Simulation summary

1. B3NO6 (P1): r2SCAN bulk modulus K 13 GPa
2. Ti2Cr2AlC3 (P63/mmc): PBEsol bulk modulus K 202 GPa